DFT results

Ru3RhAl4 (Cmmm); DFT-PBEsol; average volume per atom: 13.2 Å3/atom
Sc6Ru3Pt2 (Immm); r²SCAN+SOC; average volume per atom: 17.9 Å3/atom